Calculated properties

Calculations on intermetallic Pd₄CuAu₄ in I4/mmm with r2SCAN yield a minimum Au–Au interatomic distance of 2.78 Å, a minimum Cu–Au interatomic distance of 2.79 Å and a minimum Pd–Pd interatomic distance of 2.81 Å.
With r2SCAN, we obtain for Ra2InRuO6 in Fm-3m an absolute local spin moment on Ru including SOC of 1.55 μ_B.
With r²SCAN+rVV10, we obtain for SrIn3Bi2 in C2/m a Bi 6p-band center vs. EF (occupied states) of -2.50 eV.
Calculations on Pa2OBr8 in Immm with HSE06 yield a calculated E_gap of 3.2 eV.
With r²SCAN+U, we obtain for KCdPuCl6 in P-31c a potassium 3p occupation number per atom of 6.0, a barycentre of the filled part of the K 3p band referenced to the valence band edge Ev of -12.68 eV, a cadmium 4d occupation number per atom of 10, a barycentre of the filled part of the Cd 4d band referenced to the valence band edge Ev of -7.82 eV, a plutonium 6d occupation number per atom of 1.7 and a plutonium 5f occupation number per atom of 5.2.
Calculations on TlBaBiBr6 in P-31c with r²SCAN+rVV10 yield a Bi-site Vzz of 1.11 ×10²¹ V/m², an EFG asymmetry parameter η at the Bi site of 0.00, a Bi NQCC (absolute value) of 11.4 MHz, a highest Bi NQR frequency of 1.89 MHz, a Br-site Vzz of 21.3 ×10²¹ V/m² and an EFG asymmetry parameter η at the Br site of 0.42.
With r²SCAN+SOC, we obtain for the rubidium lanthanum palladium oxide RbLaPdO₃ in C2/m a SOC-corrected r2SCAN band gap of 0.67 eV.
With r2SCAN, we obtain for In in P63/mmc an In 5s partial density of states at the Fermi level per eV per In atom of 0.13 and an In 5p partial density of states at the Fermi level per eV per In atom of 0.26.
With r²SCAN+U, we obtain for Rb3La3PuO8 in R-3m a Rb-site Vzz of -8.25 ×10²¹ V/m², an EFG asymmetry parameter η at the Rb site of 0.16, a Rb NQCC (absolute value) of 26.6 MHz, a highest Rb NQR frequency of 13.4 MHz, a La-site Vzz of 23.7 ×10²¹ V/m² and an EFG asymmetry parameter η at the La site of 0.26.
With r2SCAN, we obtain for Y4Rh2IrCu in P4/mmm a copper 3d occupation number per atom of 9.7 and a Cu 3d-band center vs. EF (occupied states) of -3.27 eV.
With r2SCAN, we obtain for the barium osmium silicide BaOs₂Si₂ in Fddd a perceptual lightness L* of 70, a color coordinate a* of 0.00, a color parameter b* of -4 and a C*ab of 4.
Calculations on ordered Sc₃AsTe₀.₅S₁.₅ in C2/m with r2SCAN yield a shear elastic modulus of 58.8 GPa, a Young's modulus E of 145 GPa, a Poisson's ratio ν of 0.23, a ρ of 4.48 g/cm³, a B of 90.2 GPa and a universal anisotropy factor AU of 0.54.
Calculations on Y2Ga12Al in P4/nbm with r2SCAN yield a ρλ product along the least favorable axis of 47.7 ×10⁻¹⁶ Ω m².
With r2SCAN, we obtain for intermetallic FeRhPt in Cmcm an absorption cross section per unit volume of a small sphere in water from 400 to 700 nm of 9.7 μm²/μm³ and an absorption cross section per unit volume of a small sphere in water from 700 to 1350 nm of 2.9 μm²/μm³.
Calculations on Ag2 Al1 Ge1 Te4 in Pmn2₁ with r²SCAN+rVV10 yield a ⟨q_Bader⟩(Ag) of 0.14 e, a ⟨q_Bader⟩(Al) of 1.97 e, a ⟨q_Bader⟩(Ge) of 0.46 e and a ⟨q_Bader⟩(Te) of -0.68 e.
With r2SCAN, we obtain for the tantalum iridium nitride Ta₄Ir₂N in Fd3̄m a perceptual lightness L* of 78, a color coordinate a* of 2, a color parameter b* of 7 and a C*ab of 7.